HSE gives orthorhombic disilver chromate a magnetization M of 0.00 μB/atom.
r²SCAN+U gives Ti2VO4 [Fdd2] a density of 4.71 g/cm^3 and an E_compound − E_competing phases of 49 meV atom⁻¹.